First-principles data

## methylated amorphous SiO2 (a model of SiOCH), with 2.8 Si-CH3 and 1.4 OH per nm², reaction O-H* + SiH3(NSi2H6) → O-SiH3* + disilazane, 1.45 nm² cell
ωB97M-V//r2SCAN+rVV10 with a CCSD(T) cluster correction results
remark: r2SCAN+rVV10 missed its lab check on barriers; one patch of a glass that a learned potential made; the slab may have a lower form
transition-state energy relative to the separated reactants: 0.51 eV

## amorphous Si3N4 with 4.3 NH2 and 4.3 NH per nm², reaction N-H* + HfCl4 → N-HfCl3* + HCl at a full inhibitor layer of butanal (bound by butanal → C4H8O*; 0.9 per nm²), 1.16 nm² cell
rev-vdW-DF2//r2SCAN+rVV10 results
remark: not checked against measurements; from a constrained structure, not a true saddle; its edge-sharing tetrahedra may be unusually reactive; one patch of a glass that a learned potential made; the slab has a lower form
transition-state energy relative to the separated reactants: -0.99 eV
surface reaction barrier starting from the adsorbed state: 0.66 eV
ΔETS, inhibited minus uninhibited surface, each at its best site: 0.08 eV

## Si(100)-(2×1) with one Si–OH and one Si–H per dimer and all Si–OH sites along the same edge of the row, reaction O-H* + MoO2Cl2 → O-MoO2Cl* + HCl at a full inhibitor layer of (dimethylamino)trimethylsilane (bound by SiMe3(NMe2) + H* → SiC3H9* + C2H7N; 3.4 per nm²), less one molecule per cell,, simulation cell cross-section 1.18 nm²
optB88-vdW//r2SCAN+rVV10 results
remark: not checked against measurements; an unconfirmed saddle
transition-state energy relative to the separated reactants: -0.03 eV
surface reaction barrier starting from the adsorbed state: 0.86 eV
ΔETS, inhibited minus uninhibited surface, each at its best site: 0.23 eV

## clean Ru(0001) surface, reaction RuO4 → RuO3* + O* at a full inhibitor layer of butanethiol (bound by BuSH → C4H9S* + ½ H2; 5.7 per nm²), simulation cell cross-section 1.57 nm²
optB88-vdW//r2SCAN+rVV10 results
remark: not checked against measurements; from a constrained structure, not a true saddle; the inhibitors move aside, over an unknown barrier; the top may be a constrained point on the way into the layer
transition-state energy relative to the separated reactants: 0.15 eV
ΔETS, inhibited minus uninhibited surface, each at its best site: 4.71 eV